At the PBEsol ΔSCF on r2SCAN+rVV10 geometries level, an F atom (in C2F3O2; bonded to C; one of 2 alike) of reacted CF3COOH (split into C2F3O2 (on Zr) and H (on O)) on hydroxylated m-ZrO₂(-111) at a bridging OH coverage of 4.5 nm⁻² (coverage = 0.75/nm2) (remark: not checked against measurements; other products may be lower) shows a core-level F 1s binding-energy shift (relative to F bonded to C in gaseous CF3COOH) of -1.09 eV.